An O atom (of a hydroxyl; neighbours Zn at 2.12 Å (which has 3 O), In at 2.18 Å (5 O), In at 2.32 Å (5 O); H at 0.967 Å; 0.97 Å from the defect) at interstitial H (charge -1; as a hydroxyl; nearest metals In at 2.5 Å, Zn at 2.6 Å, In at 2.8 Å, Zn at 2.8 Å and Zn at 2.8 Å) in amorphous InGaZnO4 of low density (4.75 g/cm³) was studied in LAK on r2SCAN geometries (remark: such values missed their lab check; a learned potential made the glass; metals trap two of the electrons, and in HSE06 such forms are almost never as stable as charge +1; includes a lasting rearrangement of the glass), where its C_Q(¹⁷O) equals -6.80 MHz and its electric field gradient asymmetry parameter equals 0.14.